clean TiN(100) vs. a-SiO2 with 4.1 OH/nm², initial uptake of MoCl5 after the inhibitor butanal (100 Pa; a layer with a one-molecule gap in each cell wherever it stays), precursor at 10 Pa by transition-state theory on rev-vdW-DF2//r2SCAN+rVV10 (no better than guessing on published processes) (remark: this method missed its lab check on sticking probabilities; first steps on ideal surfaces, not a film's selectivity; one patch of a glass that a learned potential made; the limits are for a further step that takes 1 s or no time; the slab has a lower form; this approach missed its lab check on selectivity; uptake on SiO2 may be too low; uptake on TiN(100) may be too high) -> log₁₀ of uptake rate on TiN(100) over SiO2 (lower limit, 550 °C) -0.2, upper estimate of the log10 relative uptake rate, TiN (100) versus SiO2, at 550 °C 2.8